DFT results

Co3Ni [P-6m2], at 8 GPa by TPSS => magnetic moment 1.4 μB/atom
MoIr [Pmma], constrained to the NbIr lattice by GGA-PBEsol (remark: doubtful: two programs disagree under PBEsol) => refractive index at 589 nm 4.088, k at 589 nm 4.148, k at 193 nm 2.319